Simulation summary

formula  method  length of the reacting Zr–Cl bond in the first reactant [Å]  Zr–Cl Mayer bond order in the first reactant (reacting bond)  q(Zr) (Hirshfeld, reactant 1) [e]  length of the reacting H–H bond in the second reactant [Å]  bond order (Mayer) of the second reactant's H-H bond involved in the reaction
gas-phase proton-transfer reaction ZrHCl3 + H2 → ZrH2Cl2 + HCl  ωB97X-D3(BJ)  2.31  1.11  0.64  0.76  1.00